GGA-PBEsol gives BaVO₂H [P4/mmm] a ΔEf of -2.0 eV/atom.
GGA-PBEsol predicts that Ir₄Pt₂NiRhAl₄ [I4mm] has a ΔEf of -0.5 eV/atom.
LDA predicts that HfTaNbAu [F-43m] has a ΔEf of -0.1 eV/atom.
GGA-PBEsol gives In4P3Sb [Pmm2] a ΔEf of -0.1 eV/atom.